First-principles data

Formula; Space group; Case; Theory; Length of the most stretched Rh–Al bond at 0% tensile strain [Å]; Length of the most stretched Rh–Al bond at 1% tensile strain [Å]; Length of the most stretched Rh–Al bond at 2.5% tensile strain [Å]; Length of the most stretched Rh–Al bond at 5% tensile strain [Å]; Length of the most stretched Rh–Al bond at 7.5% tensile strain [Å]
RhAl; Pm3̄m; in tension along [110], other stresses relaxed; DFT (r2SCAN); 2.578; 2.593; 2.616; 2.656; 2.696